Calculated properties

| crystal | space group | case | theory | result |
|---|---|---|---|---|
| Zn₃Ag | #194 | (101̄0) surface | r2SCAN meta-GGA | surface energy γ 0.8 J m⁻² |
| Sc₅GeSe₅ | #12 | - | r2SCAN meta-GGA | formation energy per atom -1.8 eV atom⁻¹ |
| Mg₅Ge₄Te₉ | #164 | - | HSEsol | calculated Eg (direct) 1.17 eV; calculated band gap including spin-orbit coupling 0.51 eV; density 5.57 g/cc; decomposition energy (negative if stable) 58 meV per atom |
| Mn₃Ba | #194 | - | r2SCAN meta-GGA | K0 24 GPa |